[LAK on r²SCAN geometries] amorphous InGaZnO4 (cooled at 3 K/ps), In atom (bonded to 5 O; 2.33 Å from the defect) at an O vacancy holding two H (charge +2; as one H on metal and a hydroxyl; the missing O was bonded to 3 Ga; nearest metals Ga at 1.6 Å, Ga at 2.1 Å, Ga at 2.7 Å, Ga at 2.9 Å and In at 3.4 Å) (remark: such values missed their lab check, which had only other elements; a learned potential made the glass; includes a lasting rearrangement of the glass): C_Q(¹¹⁵In) = 257 MHz